Calculated properties

formula & space group & case & method & remark & result & experiment \\
\hline
PtCoNaO4 & P4_122 & - & DFT-r2SCAN & - & net magnetic moment μ 0.00 μB/atom & - \\
half-Heusler CoHfAs & - & temperature: 300 & Boltzmann equation in r2SCAN & - & average lattice thermal conductivity at 300 K (r2SCAN) 20.2 W/m·K; worst-direction phonon thermal conductivity k_ph at 300 K (Boltzmann transport, r2SCAN) 20.22 W/m·K; r2SCAN Boltzmann-transport lattice thermal conductivity anisotropy (highest/lowest direction) at 300 K 1.00; ⟨Γ/ω⟩ (phonon BTE, r2SCAN, 300 K) 0.47 %; relative coherence contribution to the lattice thermal conductivity at 300 K (BTE, r2SCAN) 0.23 % & - \\
AlCuGeSiAs4 & I-4 & - & MPB, on r2SCAN with the gap of HSE06 & - & minimum pitch between two waveguides at 1550 nm 959 nm & - \\
Ga2MgO4 & Pnma & carriers: electrons & DFT-HSE06 & - & effective mass m* of electrons along the axis of smallest mass from the HSE06 hybrid functional 0.29 m_0; HSE06 electron effective mass along the heaviest direction 0.30 m_0; n-type DOS effective mass m_d* at the HSE06 level 0.29 m_0; assured electron density-of-states effective mass (HSE06) 0.29 m_0; HSE06 Fermi surface complexity factor for electrons 1; assured electron complexity factor (HSE06) 1 & - \\
Bi7Cs3 & P2_12_12_1 & - & r2SCAN+rVV10 & - & bulk modulus K 10 GPa & - \\
Lu2Be2CoAlO8 & P21/c & - & DFT-r2SCAN & - & mass per unit volume 6.84 g/cm3; decomposition energy ΔE_d (compound minus competing phases) 35 meV atom⁻¹; cohesive energy 6.42 eV atom⁻¹ & - \\
ThTeSe2 & Cmcm & - & vdW-DF-cx & - & net magnetic moment μ 0.00 μB/atom & - \\
Ti2Hf3B8N & P-6m2 & - & DFT-r2SCAN & - & ρ(300 K) for 8 nm × 8 nm wire from r2SCAN 25.6 μΩ-cm & - \\
CsSbO5H4 & P-1 & - & G0W0 with spin-orbit coupling & - & calculated band gap 6.70 eV & - \\
Sc2Y2Te3Se2S2 & P-1 & - & DFT-r2SCAN & - & mass per unit volume 4.80 g/cm3; decomposition energy ΔE_d (compound minus competing phases) 68 meV atom⁻¹; cohesive energy 4.84 eV atom⁻¹ & - \\
Cr2O3F & Pmn2_1 & - & DFT-r2SCAN & the magnetic order is undecided & net magnetic moment μ 0.83 μB/atom & - \\
Nb2Mo & I4/mmm & spin-orbit: if heavy & phonons alone in r2SCAN, at 300 K & - & electron-phonon resistivity ρ_e-ph at T = 300 K 10.02 μΩ-cm; electron mean free path λ at 300 K (r2SCAN, with any SOC correction) 7.2 nm & - \\
VCrRbO3F3 & P3 & - & DFT-HSE06 & - & mean free path above which phonons carry half of the heat at 300 K (Boltzmann transport, HSE06) 9.9 nm; relative weight of the four-phonon channel in the scattering of phonons that carry heat, from HSE06-based Boltzmann transport at 300 K 12.0 % & - \\
Si2CN4 & Aea2 & - & DFT-r2SCAN & - & electronic part of the relative permittivity (ε_el) 3.34; lowest optical phonon frequency 99 cm^-1; highest optical phonon frequency for q → 0 including the nonanalytic term 2478 cm^-1; polar coupling factor 1/ε(∞) − 1/ε(0) 0.140 & - \\
GeS2 & P42/nmc & - & r2SCAN, of the electrons alone, at long wavelengths & - & birefringence δ 0.229; refr. index 2.372 & GeS2 (amorphous): refractive index 2.2 (at 589 nm) \\
VBaCsO4 & Pnma & (111) slab & DFT-r2SCAN & - & surface energy σ 0.44 J m⁻² & - \\